Calculated properties

Compound & Functional & Result \\
\hline
MoO$_2$(CH$_3$)I/Mo(110) adsorption system & rev-vdW-DF2 & shortest bond from adsorbate Mo to surface Mo 2.44 Å; shortest bond from adsorbate C to surface Mo 2.31 Å; shortest bond from adsorbate H to surface Mo 2.15 Å; shortest bond from adsorbate I to surface Mo 2.92 Å; shortest bond from adsorbate O to surface Mo 2.06 Å; Mo-C bond length within the adsorbate 2.45 Å \\
MoH2Cp adsorbed on Mo/N-terminated β-Mo2N(001) & rev-vdW-DF2 & shortest bond from adsorbate Mo to surface Mo 2.67 Å; shortest bond from adsorbate H to surface Mo 1.83 Å; longest Mo-C bond length within the adsorbate 2.33 Å; longest C-C bond length within the adsorbate 1.44 Å; longest Mo-H bond length within the adsorbate 1.89 Å \\